formula & system & theory & remark & result \\
\hline
Si(111) covered by 1 ML H (one per top Si atom) & etch step (*Si)SiHF2 → *SiH + SiF2(g) (SiF2 leaving), 1.15 nm^2 surface supercell & transition-state theory on ωB97M-V//r2SCAN+rVV10 & r2SCAN+rVV10 missed its lab check on barriers & log10 of the rate constant of crossing the barrier in s⁻¹ (25 °C) -26.1; log10 of the rate constant of crossing the barrier in s⁻¹ (250 °C) -9.3; log10 of the rate constant of crossing the barrier in s⁻¹ (600 °C) -0.4 \\
amorphous SiO$_{2}$ with 4.1 OH/nm² & reaction O-H* + (O)2Si(SiCl3)Cl* → (O)3Si(SiCl3)* + HCl (later ligand exchange; following O-H* + Si2Cl6 → O-Si(SiCl3)Cl2* + HCl and then O-H* + O-Si(SiCl3)Cl2* → (O)2Si(SiCl3)Cl* + HCl; the grafted Si is bonded to two O of the surface; SiCl3 = trichlorosilyl), periodic surface cell, 1.45 nm² & transition-state theory on rev-vdW-DF2//r2SCAN+rVV10 & r2SCAN+rVV10 missed its lab check on barriers; may be largely strain; one patch of a glass that a learned potential made & log10 of the rate constant of crossing the barrier in s⁻¹ (100 °C) -22.6; log10 of the rate constant of crossing the barrier in s⁻¹ (200 °C) -15.2; log10 of the rate constant of crossing the barrier in s⁻¹ (300 °C) -10.5; log10 of the rate constant of crossing the barrier in s⁻¹ (400 °C) -7.1 \\
clean Si(001)-2×1 & reaction BH3(g) → BH2* + H* (dissociative adsorption) at neighbouring atoms of two dimers in one row (bare Ge and bare Ge), 2.36 nm² cell & transition-state theory on HSE06-D3(BJ)//r2SCAN+rVV10 & r2SCAN+rVV10 missed its lab check on barriers; a higher saddle may lie on the way & log10 of the rate constant of crossing the barrier in s⁻¹ (from the adsorbed state, 400 °C) 5.6; log10 of the rate constant of crossing the barrier in s⁻¹ (from the adsorbed state, 600 °C) 7.3; log10 of the rate constant of crossing the barrier in s⁻¹ (from the adsorbed state, 800 °C) 8.5; log10 of the rate constant of crossing the barrier in s⁻¹ (from the adsorbed state, 1000 °C) 9.2 \\